Calculated properties

## LiCu2SbS4 (space group I-42m)
DFT (PBEsol) results
isotropic shear modulus μ (Hill approximation): 21.88 GPa
modulus of elasticity (Hill average): 58.37 GPa
second-order elastic constant C11: 73.13 GPa
second-order elastic constant C12: 48.58 GPa
second-order elastic constant C13: 50.49 GPa
second-order elastic constant C33: 83.32 GPa

## ZnRuTi2 (space group #123)
PET-OMAD-S (machine-learned potential) results
isotropic shear modulus μ (Hill approximation): 73.40 GPa
modulus of elasticity (Hill average): 189.7 GPa
second-order elastic constant C11: 260.9 GPa
second-order elastic constant C12: 105.4 GPa
second-order elastic constant C13: 112.3 GPa
second-order elastic constant C33: 196.9 GPa

## RuHfN (space group #129)
PET-MAD-S 1.6 (machine-learned potential) results
isotropic shear modulus μ (Hill approximation): 170.2 GPa
modulus of elasticity (Hill average): 420.7 GPa
second-order elastic constant C11: 517.4 GPa
second-order elastic constant C12: 200.2 GPa
second-order elastic constant C13: 135.9 GPa
second-order elastic constant C33: 433.3 GPa

## IrRuSc2 (space group #123)
DFT (PBEsol) results
isotropic shear modulus μ (Hill approximation): 77.24 GPa
modulus of elasticity (Hill average): 201.2 GPa
second-order elastic constant C11: 286.7 GPa
second-order elastic constant C12: 111.8 GPa
second-order elastic constant C13: 110.9 GPa
second-order elastic constant C33: 288.5 GPa